Computed values

Bi8O8TeSe3 (space group #12) | PBEsol | average distance between Se and its 20 nearest neighbours: 3.551 angstrom | average distance between Te and its 20 nearest neighbours: 3.558 angstrom